We ran PET-MAD-S 1.6 (machine-learned potential) on HgSn3Pb2Te6 (C2/m, no. 12) (remark: without LO-TO splitting) and found that its ω_max(Γ) is 112 cm^-1.

We ran r2SCAN meta-GGA on UK2O4 (I4/mmm, no. 139) (remark: without LO-TO splitting) and found that its ω_max(Γ) is 689 cm^-1.

We ran DFT (PBEsol) on Al2W3Ta2 (R-3m, no. 166) (remark: without LO-TO splitting) and found that its ω_max(Γ) is 327 cm^-1.

We ran SevenNet-0 (machine-learned potential) on Hf3Si4C7 (R3m, no. 160) (remark: without LO-TO splitting) and found that its ω_max(Γ) is 835 cm^-1.

When Fe6CoAl (P4/mmm) is calculated with SevenNet-l3i5 (machine-learned potential) (remark: without LO-TO splitting), the ω_max(Γ) is 363 cm^-1.

When CuRbGeF6 (P312, no. 149) is calculated with DFT (PBEsol) (remark: without LO-TO splitting), the ω_max(Γ) is 556 cm^-1.

When Ba4SrCdN2Bi2 (Cmmm, no. 65) is calculated with SevenNet-0 (machine-learned potential) (remark: without LO-TO splitting), the ω_max(Γ) is 440 cm^-1.

When Bi5Cu4Y2 (I4/mmm, no. 139) is calculated with PET-OMAD-S (machine-learned potential) (remark: without LO-TO splitting), the ω_max(Γ) is 172 cm^-1.

When Ag2Sc3 (I4/mmm, no. 139) is calculated with DFT (PBEsol) (remark: without LO-TO splitting), the ω_max(Γ) is 226 cm^-1.

We ran PET-OMAD-S (machine-learned potential) on CdHg4S5 (I-4) (remark: without LO-TO splitting) and found that its ω_max(Γ) is 281 cm^-1.

We ran PET-OMAD-S (machine-learned potential) on CuZn3Hg2Mg2S8 (Pm, no. 6) (remark: without LO-TO splitting) and found that its ω_max(Γ) is 371 cm^-1.

When Mg2CdHgSe4 (I-42m) is calculated with r2SCAN meta-GGA (remark: without LO-TO splitting), the ω_max(Γ) is 279 cm^-1.

We ran PET-OMat-S+D3(BJ) (machine-learned potential) on C2N2O6S2 (C2/c, no. 15) (6 GPa) (remark: without LO-TO splitting) and found that its ω_max(Γ) is 1719 cm^-1.

We ran MACE-MPA-0 (machine-learned potential) on KAsO3 (Immm, no. 71) (remark: without LO-TO splitting) and found that its ω_max(Γ) is 926 cm^-1.

When ordered Zr0.5Ti0.5Pd (P4/mmm, no. 123) is calculated with SevenNet-0 (machine-learned potential) (remark: without LO-TO splitting), the ω_max(Γ) is 157 cm^-1.

When BaMn3O4 (Cmmm) is calculated with PET-OMat-S (machine-learned potential) (remark: without LO-TO splitting), the ω_max(Γ) is 532 cm^-1.